DFT results

- AgAl(SO$_{4}$)$_{2}$ (C2/m): DFT-r2SCAN ε$_{inf}$ 2.68, ionic contribution to the dielectric constant 4.85, refractive index n 1.64, refractive index anisotropy (Δn) 0.024, reflectivity below the band gap 0.058, α$_{el}$ 12.4 Å³ per formula unit
- Bi$_{2}$TiO$_{5}$ (Cmc2$_{1}$), p-type carriers: HSE06 + spin-orbit coupling maximum power factor per unit relaxation time (PF/τ) at 300 K 9.3 ×10¹⁰ W/(m K² s), maximum power factor per unit relaxation time (PF/τ) at 600 K 19 ×10¹⁰ W/(m K² s), maximum power factor per unit relaxation time (PF/τ) at 900 K 23 ×10¹⁰ W/(m K² s)
- CaPd(BO$_{3}$)$_{2}$ (R$\bar{3}$): DFT-r2SCAN formation energy -2.18 eV/atom
- half-Heusler TiCoSb (F-43m): HSE06 + spin-orbit coupling n$_{i}$(900 K) 9.5e+16 cm⁻³